Calculated properties

* In-Ga-Zn oxide (amorphous, 1:4:1 metal atomic ratio), Ga atom (bonded to 5 O; 2.63 Å from the defect) at interstitial H (charge +1; as a hydroxyl; nearest metals Ga at 2.5 Å, Ga at 2.6 Å, Ga at 2.6 Å, Ga at 3.1 Å and Ga at 3.2 Å): r2SCAN meta-GGA (remark: such values missed their lab check; a learned potential made the glass) ⁷¹Ga C_Q 22.0 MHz, asymmetry ηQ of the quadrupole coupling tensor 0.27
* a-In-Ga-O (cation ratio In:Ga = 1:2), Ga atom (bonded to 4 O at 1.81 to 1.91 Å) (the higher in coupling of 2 such), quenched, defect-free, sample ID 4: r²SCAN with semicore states (remark: such values missed their lab check; a learned potential made the glass) ⁷¹Ga C_Q 19.9 MHz
* amorphous In-Ga-Zn oxide (In:Ga:Zn = 2:3:1), Ga atom (bonded to 4 O; 3.50 Å from the defect) at an O vacancy with one H 2.1 Å away (charge -1; as H on metal; the missing O was bonded to 1 In and 2 Ga; the metals nearest to the vacant site are Ga at 1.6 Å, Ga at 1.6 Å, In at 2.3 Å, Ga at 3.5 Å and Ga at 3.8 Å): HSE06 on r²SCAN geometries (remark: such values missed their lab check; a learned potential made the glass; metals trap two of the electrons, and in HSE06 such forms are almost never as stable as charge +1) ⁷¹Ga C_Q 10.6 MHz
* a-Ga-Zn-O (cation ratio Ga:Zn = 5:1), Ga atom (bonded to 5 O; 3.16 Å from the defect) at an O vacancy holding one H (charge -1; as H on metal; the missing O was bonded to 3 Ga; nearest metals Ga at 1.6 Å, Ga at 1.7 Å, Ga at 2.1 Å, Ga at 3.2 Å and Ga at 3.6 Å): r2SCAN meta-GGA (remark: such values missed their lab check; a learned potential made the glass; metals trap two of the electrons) ⁷¹Ga C_Q 15.7 MHz, asymmetry ηQ of the quadrupole coupling tensor 0.86
* a-InGaZnO4 (cooling rate 270 K/ps), Ga atom (with a share of the trapped electrons; neighbours O at 1.86, 1.86 and 1.87 Å; nearest metal Zn at 2.53 Å; 1.71 Å from the defect) at an O vacancy with one H 2.1 Å away (charge -1; as H on metal; the missing O was bonded to 1 Ga and 3 Zn; the metals nearest to the vacant site are Ga at 1.7 Å, Zn at 1.8 Å, Zn at 2.0 Å, Zn at 2.6 Å and Zn at 2.7 Å): HSE06 on r²SCAN geometries (remark: such values missed their lab check; a learned potential made the glass; it may ionize in a larger cell; metals trap two of the electrons, and in HSE06 such forms are almost never as stable as charge +1; includes a lasting rearrangement of the glass; the sign means little, as η is near 1) ⁷¹Ga C_Q 6.6 MHz, asymmetry ηQ of the quadrupole coupling tensor 0.64
* Ga2O3 (amorphous), Ga atom (bonded to 4 O and 1 H; to 5 O without the defect; 1.98 Å from the defect) at an O vacancy holding two H (charge 0; as two H on metals; the missing O was bonded to 3 Ga; nearest metals Ga at 1.7 Å, Ga at 2.1 Å, Ga at 2.9 Å, Ga at 3.2 Å and Ga at 3.5 Å): HSE06 on r²SCAN geometries (remark: such values missed their lab check; a learned potential made the glass) ⁷¹Ga C_Q 32.8 MHz
* In-Ga-Zn oxide (amorphous, 2:1:3 metal atomic ratio), Ga atom (bonded to 4 O; 2.58 Å from the defect) at interstitial H (charge +1; as a hydroxyl; nearest metals In at 2.6 Å, Ga at 2.6 Å, In at 2.7 Å, In at 3.1 Å and In at 3.2 Å): LAK on r²SCAN geometries (remark: such values missed their lab check; a learned potential made the glass; includes a lasting rearrangement of the glass) ⁷¹Ga C_Q 8.2 MHz
* In-Ga-Zn oxide (amorphous, 2:1:2 metal atomic ratio), Ga atom (neighbours O at 1.81, 1.82 and 1.93 Å; H at 1.60 Å; nearest metal Ga at 3.05 Å; 1.6 Å from the defect) at an O vacancy holding one H (charge +1; as H on metal; the missing O was bonded to 1 In, 1 Ga and 1 Zn; nearest metals Ga at 1.7 Å, In at 2.3 Å, Zn at 2.4 Å, In at 3.3 Å and Zn at 3.3 Å): LAK on r²SCAN geometries (remark: such values missed their lab check; a learned potential made the glass) ⁷¹Ga C_Q 23.7 MHz, asymmetry ηQ of the quadrupole coupling tensor 0.48
* amorphous Ga-Zn oxide (Ga:Zn = 1:1), Ga atom (bonded to 4 O; 3.54 Å from the defect) at interstitial H (charge +1; as a hydroxyl; nearest metals Ga at 2.4 Å, Zn at 2.4 Å, Ga at 3.0 Å, Zn at 3.1 Å and Zn at 3.5 Å): HSE06 on r²SCAN geometries (remark: such values missed their lab check; a learned potential made the glass) ⁷¹Ga C_Q 21.8 MHz
* a-In-Ga-O (cation ratio In:Ga = 1:5), Ga atom (neighbours O at 1.85, 1.85 and 1.95 Å; H at 1.54 Å; nearest metal In at 2.95 Å; 1.54 Å from the defect) at an O vacancy holding one H (charge -1; as H on metal; the missing O was bonded to 1 In and 2 Ga; nearest metals In at 1.8 Å, Ga at 2.0 Å, Ga at 2.2 Å, Ga at 3.3 Å and Ga at 3.5 Å): HSE06 on r²SCAN geometries (remark: such values missed their lab check; a learned potential made the glass; metals trap two of the electrons, and in HSE06 such forms are almost never as stable as charge +1) ⁷¹Ga C_Q -28.0 MHz, asymmetry ηQ of the quadrupole coupling tensor 0.60
* a-In-Ga-O (cation ratio In:Ga = 2:1), Ga atom (with a share of the trapped electrons; neighbours O at 1.83, 1.88 and 1.90 Å; nearest metal In at 2.95 Å; 2.68 Å from the defect) at an O vacancy holding one H (charge -1; as H on metal; the missing O was bonded to 4 In; nearest metals In at 2.1 Å, In at 2.2 Å, In at 2.3 Å, In at 2.4 Å and Ga at 2.7 Å): LAK on r²SCAN geometries (remark: such values missed their lab check; a learned potential made the glass; it may ionize in a larger cell; metals trap two of the electrons, and in HSE06 such forms are almost never as stable as charge +1) ⁷¹Ga C_Q 16.9 MHz, asymmetry ηQ of the quadrupole coupling tensor 0.15
* amorphous In-Ga-Zn oxide (In:Ga:Zn = 1:3:6), Ga atom (bonded to 4 O; 3.15 Å from the defect) at an O vacancy with one H 3.7 Å away (charge -1; as H on metal; the missing O was bonded to 1 Ga and 3 Zn; the metals nearest to the vacant site are Ga at 1.3 Å, Ga at 1.7 Å, Zn at 2.3 Å, Zn at 3.3 Å and Zn at 3.4 Å): r2SCAN meta-GGA (remark: such values missed their lab check; a learned potential made the glass; metals trap two of the electrons, and in HSE06 such forms are almost never as stable as charge +1) ⁷¹Ga C_Q 15.6 MHz, asymmetry ηQ of the quadrupole coupling tensor 0.69